Crystal  Symmetry  Case  Theory  Mean atomic volume [Å³/atom]
Fe<sub>5</sub>Ti<sub>3</sub>  Im-3m, cubic  (001) in-plane biaxial strain of -3%  PBEsol  11.7
NiAs-type BiNi  P6<sub>3</sub>/mmc, hexagonal  (11-20) in-plane biaxial strain of +0.8%  MACE-MPA-0 (machine-learned potential)  20.1